Computed values

Cd2VO4 in C2/m by PBEsol → B0 126 GPa
TaNb2WP4 in Pmm2 by PBEsol → B0 221 GPa